First-principles data

| compound | symmetry | method | result |
|---|---|---|---|
| Ni9NbGe2 | P4/mmm | r2SCAN | C11 322 GPa; C12 161 GPa; C13 172 GPa; C33 303 GPa; C44 119 GPa; C66 111 GPa |
| BaTh(PO4)2 | C2/c | r2SCAN | C11 112 GPa; C12 56.8 GPa; C13 55.9 GPa; C22 146 GPa; C23 52.5 GPa; C33 96.4 GPa |
| GaV2 | Cmcm | r2SCAN | C11 253 GPa; C12 90.8 GPa; C13 129 GPa; C22 201 GPa; C23 111 GPa; C33 182 GPa |
| Zr4YO9 | P1 | r2SCAN | C44 96.1 GPa; C55 65.3 GPa; C66 57.8 GPa; C14 4.1 GPa; C15 26.6 GPa; C16 -1.3 GPa |